{"compound": "Li2Sr3Rh7", "space_group": "R-3m, No. 166", "system": "(0001) face, another cut", "method": "DFT (r2SCAN)", "WF [eV]": 2.35}
{"compound": "Rh3PbB2", "space_group": "R-3m, No. 166", "method": "r²SCAN+rVV10", "density [g/cm^3]": 10.91, "signed distance to the hull of all other phases (positive above) [meV per atom]": 66, "cohesive energy (E_coh) [eV per atom]": 5.81, "density of states at the Fermi energy [per eV per atom]": 0.58}
{"compound": "Ag2WSe4", "space_group": "I-42m, No. 121", "method": "vdW-DF-cx", "volume per atom [Å^3/atom]": 25.9}
{"compound": "Ac2TlIn", "space_group": "Pm-3m, No. 221", "system": "(100) face", "method": "r²SCAN+rVV10", "specific surface energy [J m-2]": 1.08}
{"compound": "BeSiP2", "space_group": "I-42d", "method": "r²SCAN+rVV10", "formation energy per atom [eV per atom]": -0.45}
{"compound": "Th7Rh3", "space_group": "P63mc, No. 186", "system": "(10-10) face", "method": "DFT (r2SCAN)", "specific surface energy [J m-2]": 1.20}
{"compound": "Al2O3: α-Al2O3 with 1 C and 1 N added, and 1 Al and 2 O removed, structure 27291f", "method": "PBEsol", "energy difference ΔE with respect to the starting configuration [eV]": -1.02}
{"compound": "TaReO6", "space_group": "R3, No. 146", "method": "r²SCAN+rVV10", "density [g/cm^3]": 7.45, "signed distance to the hull of all other phases (positive above) [meV per atom]": 20, "cohesive energy (E_coh) [eV per atom]": 6.46}